amorphous SiO2 of ordinary density, built by bond switching, one Ar atom, at one cell's bottleneck, in a ring of 7 Si and 7 O atoms, centred 2.33 Å from the nearest atom of the undisturbed glass, closest contact Ar to O 2.58 Å, at the transition state by r²SCAN+rVV10 (remark: the glass is a bond-switching model) → ω_harm of the guest (highest mode, fixed host) 230 cm-1, 2nd highest harmonic frequency of the guest (host atoms fixed) 190 cm-1
Si27C18O45H54 model of porous organosilicate glass (SiCOH) with two methyls for every three silicon atoms, one HCl molecule, lowest-energy interstitial site of one cell, centre 3.01 Å from the nearest pristine host atom, shortest contact with the host H···O 1.78 Å, static configuration by r²SCAN+rVV10 (remark: the glass is a bond-switching model) → ω_harm of the guest (highest mode, fixed host) 2520 cm-1, 2nd highest harmonic frequency of the guest (host atoms fixed) 570 cm-1, 3rd highest harmonic frequency of the guest (host atoms fixed) 490 cm-1, 4th highest harmonic frequency of the guest (host atoms fixed) 110 cm-1, 5th highest harmonic frequency of the guest (host atoms fixed) 50 cm-1, 6th highest harmonic frequency of the guest (host atoms fixed) 20 cm-1